With ωB97X-D3(BJ), we obtain for gaseous Ti(O)H (name: hydridooxotitanium) a Ti-O distance of 1.607 Å, a Ti-H distance of 1.805 Å and a H-Ti-O angle of 124 degrees.
Calculations on the second intermediate in the aqueous cleavage of the Ti-O bond of Ti(OH)3-OTi(OH)3 (a cluster model of TiO2) by HO2⁻ (keeping its O-O bond) (3 further explicit waters, etchant at 1 mol/L, a path on which the metal first binds the new group; at this point: with the bond whole and a new group other than water on the metal) with B3LYP-D4/C-PCM yield a Ti-O distance (bond to the leaving group) of 1.764 Å.
Calculations on gaseous Ti(OH)4 (name: tetrahydroxotitanium) with ωB97X-D3(BJ) yield a Ti-O distance (center to ligand) of 1.804 Å, a smallest O-Ti-O angle of 109 degrees and a largest O-Ti-O angle of 110 degrees.
With B3LYP-D4/C-PCM, we obtain for the third transition state in the aqueous cleavage of the Ti-O bond of Ti(OH)3-OSi(OH)3 (a cluster model of a silicate of Ti) by HF2⁻ (3 further explicit waters, etchant at 1 mol/L, a path on which the metal first binds the new group; at this point: 2 H transfers) a Ti-O distance (bond to the leaving group) of 2.101 Å and a magnitude of the imaginary frequency of 658 cm-1.
Calculations on the third intermediate in the aqueous cleavage of the Ti-O bond of Ti(OH)3-OSi(OH)3 (a cluster model of a silicate of Ti) by HF2⁻ (3 further explicit waters, etchant at 1 mol/L, a path on which the metal first binds the new group; at this point: with the bond whole and a new group other than water on the metal) with B3LYP-D4/C-PCM yield a Ti-O distance (bond to the leaving group) of 2.665 Å.